Simulation summary

HSE predicts that a neutral sulfur vacancy defect (VS) (next to 1 Cd and 3 Zn) in rhombohedral CdS3Zn2 (No. 160) (periodic cell with 24 atoms) has a calculated width of the largest electronic gap close to E_F of 2.095 eV and a calculated energy gap between occupied and unoccupied states of 2.095 eV.